Computed values

crystal & symmetry & system & functional & remark & result \\
\hline
Ta4N3 & I4/mmm & Na on Ta's site, vacancy-ordered rock-salt structure, the lowest of the inequivalent sites & PBEsol on r2SCAN geometries & not checked against measurements & solution energy (against bulk Na and bulk Ta) 1.16 eV \\
C-type Dy₂O₃ & - & Pb dopant on a Dy site, at the 8a Wyckoff position with 6 O nearest neighbours, average distance 2.28 Å & DD-RSH-CAM & - & distance from the Pb atom to its nearest neighbour, O (charge +1) 2.16 Å; displacement of the Pb atom from the lattice site (charge +1) 0.00 Å; distance from the Pb atom to its nearest neighbour, O (charge -1) 2.46 Å; displacement of the Pb atom from the lattice site (charge -1) 0.00 Å; distance from the Pb atom to its nearest neighbour, O (charge -2) 2.47 Å; displacement of the Pb atom from the lattice site (charge -2) 0.33 Å \\
low-cristobalite SiO$_2$(101) (single-silanol coverage: 4.9 nm⁻²) & - & band of the symmetric C-H stretch of CH3 bonded to Si (3 modes per cell) at the reacting site before the step O-SiMe3* + SiH2Cl2 → O-SiH2Cl* + SiMe3Cl (earlier: SiMe3(NMe2) binds at O-H and loses NMe2 as HNMe2), 1.6 nm² supercell & rev-vdW-DF2 & not checked against measurements & infrared intensity (per cell, field normal to the surface) 2.5 km/mol \\
beta-Ga2O3 & C2/m & Au on Ga's site, on the Ga site with 6 O neighbours at a mean 2.00 Å, net spin 1 μB at charge +1 and 0 μB at charge 0 & HSE06 + one-dimensional multiphonon theory & other routes probably dominate; depends on where the coupling is taken; such values missed their lab check badly, and real capture can be far faster & direct multiphonon capture cross-section at 300 K (electron capture at charge +1) 6.8e-17 cm²; direct multiphonon capture cross-section at 150 K (electron capture at charge +1) 4.8e-17 cm²; direct multiphonon capture cross-section at 450 K (electron capture at charge +1) 1.2e-16 cm²; direct multiphonon capture coefficient at 300 K (electron capture at charge +1) 1.5e-09 cm³/s; activation energy of the capture cross-section near 300 K (electron capture at charge +1) 0.03 eV \\